Calculated properties

1. amorphous InGaZnO4 of low density (4.75 g/cm³), O atom (bonded to 1 In and 2 Ga; 3.35 Å from the defect) at an O vacancy (charge 0; the missing O was bonded to 2 In, 1 Ga and 1 Zn; nearest metals Zn at 1.8 Å, Ga at 1.9 Å, In at 2.6 Å, In at 2.6 Å and Ga at 3.3 Å): LAK on r2SCAN geometries (remark: such values missed their lab check; a learned potential made the glass) C_Q (e²qQ/h) of ¹⁷O 3.13 MHz